First-principles data

Compound & Space group & Case & Functional & Remark & Result \\
\hline
monoclinic ordered Mg0.5Cd0.25Zn0.25O & Pm & point defect Ag_Cd (site 1 of 2), 1 out of 4 & r²SCAN & - & energy of substitution 3.0 eV \\
cubic Mn4 V1 Zr1 & F-43m & point defect Vac_Mn^{0}, 24-atom supercell & r²SCAN & doubtful & average outward relaxation of the first-neighbor shell around the defect -0.080 Å; largest displacement of a host atom 0.136 Å \\
monoclinic La3 Pt2 Si4 & C2/m & (110) facet, 7.8 Å thick film & r2SCAN+SOC & - & surface formation energy 1.3 J/m^2 \\
SrZn2Sn2 & P21/m & - & r²SCAN & - & a-axis length 4.655 Å; b-axis lattice constant 4.601 Å; cell length c 11.32 Å; ρ 6.244 g/cc; average nearest-neighbour interatomic distance 2.842 Å; interaxial angle β in the conventional cell 90.83 ° \\